First-principles data

* dried amorphous SiO2, with strained, exposed Si and 1.4 free OH per nm², N atom (bonded to 2 C and Si, and to Si of the surface) of intact adsorbed SiMe3(NEt2), coverage 0.69 per nm²: PBEsol ΔSCF on r2SCAN+rVV10 geometries (remark: not checked against measurements; one small patch, and a learned potential made the glass; the surface is metastable, as it has a lower form) core-level N 1s binding-energy shift (relative to N bonded to 2 C and Si in gaseous SiMe3(NEt2)) 2.38 eV
* β-Si3N4 in P63/m, C on Si's site next to Ge on Si's site, charge 0, atom: N with 1 C at 1.50 Å, 1 Si at 1.76 Å and 1 Ge at 1.84 Å, 1.5 Å from the defect: HSE06 ΔSCF on r2SCAN geometries (remark: such values missed their lab check) ΔEB(N 1s) relative to the same site in the perfect lattice 0.59 eV, ΔEB(N 1s) relative to the perfect-crystal N site average 0.29 eV